Simulation summary

## CrNi5 in P4/mmm, (110) surface, 8.6 Å film
GGA-PBEsol results
remark: doubtful
electronic DOS in a window of about ±0.2 eV centered on the Fermi energy: 1.576 states/eV per atom
near-EF spin polarization: -46.91 %
maximum local spin moment: 2.214 μ_B

## Sc2PdAg in P4/mmm, (110) surface, 9.4 Å film
LDA results
electronic DOS in a window of about ±0.2 eV centered on the Fermi energy: 0.937 states/eV per atom

## tetragonal Au1 Zr3(110) slab in No. 123, 9.0 Å thick film
MS-B86bl results
electronic DOS in a window of about ±0.2 eV centered on the Fermi energy: 1.322 states/eV per atom

## Ba1 In3 Mg1, (100) surface slab, thickness ≈ 7 Å, Al substituted for the outermost In
r²SCAN results
electronic DOS in a window of about ±0.2 eV centered on the Fermi energy: 0.647 states/eV per atom

## orthorhombic Au1 Cs2 O4 Pd1 in No. 38
r²SCAN results
electronic DOS in a window of about ±0.2 eV centered on the Fermi energy: 0.725 states/eV per atom

## tetragonal Au2 Rh1 Sc1 in No. 119
BLYP results
electronic DOS in a window of about ±0.2 eV centered on the Fermi energy: 0.419 states/eV per atom
Fermi velocity averaged over the Fermi surface: 4.928 10⁵ m/s

## trigonal Ga2 Sr1 Y1 Zn2(11-20) slab in No. 164, 8.9 Å thick film
mBEEF results
electronic DOS in a window of about ±0.2 eV centered on the Fermi energy: 0.600 states/eV per atom

## Rh3In in Pmmn, (100) surface, 9.0 Å film
r2SCAN+SOC results
electronic DOS in a window of about ±0.2 eV centered on the Fermi energy: 1.207 states/eV per atom

## Nb6Ru7 in R-3m, (10-11) surface, 13.1 Å film
r2SCAN+SOC results
electronic DOS in a window of about ±0.2 eV centered on the Fermi energy: 0.937 states/eV per atom

## tetragonal Mg5 Zn4(100) slab in No. 139, 4.4 Å thick film
HSE results
electronic DOS in a window of about ±0.2 eV centered on the Fermi energy: 0.418 states/eV per atom

## orthorhombic Au6 Cu5(001) slab in No. 71, 5.9 Å thick film
r²SCAN results
electronic DOS in a window of about ±0.2 eV centered on the Fermi energy: 0.265 states/eV per atom

## hexagonal C1 Ga1 Hf2(11-20) slab in No. 194, 6.5 Å thick film
r²SCAN results
electronic DOS in a window of about ±0.2 eV centered on the Fermi energy: 0.605 states/eV per atom

## monoclinic Nb2 Ni1 S6 in No. 12
LDA results
electronic DOS in a window of about ±0.2 eV centered on the Fermi energy: 0.192 states/eV per atom

## MgV5Ru6 in Immm, (001) surface, 18.9 Å film
HSE results
electronic DOS in a window of about ±0.2 eV centered on the Fermi energy: 0.627 states/eV per atom

## hexagonal Al1 As1 C2 Mn4(11-20) slab in No. 187, 5.8 Å thick film
r²SCAN results
electronic DOS in a window of about ±0.2 eV centered on the Fermi energy: 0.448 states/eV per atom
near-EF spin polarization: -15.50 %
maximum local spin moment: 3.030 μ_B

## orthorhombic Fe1 Nb2 Ta3(010) slab in No. 65, 13.5 Å thick film
HSE results
electronic DOS in a window of about ±0.2 eV centered on the Fermi energy: 0.973 states/eV per atom
near-EF spin polarization: -1.19 %
maximum local spin moment: 2.970 μ_B